Simulation summary

[PET-OMat-S (machine-learned potential)] tetragonal BaWO4 (No. 141), (110) face, 11.3-Å-thick slab: surface energy per unit area = 0.36 J/m2
[PET-OMAD-S (machine-learned potential)] orthorhombic Na2PtO2 (No. 71), (010) face, 4.6-Å-thick slab: surface energy per unit area = 0.63 J/m2
[PET-OMAD-S (machine-learned potential)] ZrO2 (Pca21), (100) surface, 10.6 Å film (remark: doubtful): surface energy per unit area = 1.35 J/m2; vs experiment: ZrO2 (monoclinic, P21/c): mean surface energy = 3.4 J/m² (surface enthalpy, anhydrous surface, averaged over facets, calorimetry on nanoparticles)
[PET-MAD-S 1.6 (machine-learned potential)] rhombohedral GaAlNP (No. 160), (11-20) face, 5.1-Å-thick slab: surface energy per unit area = 0.80 J/m2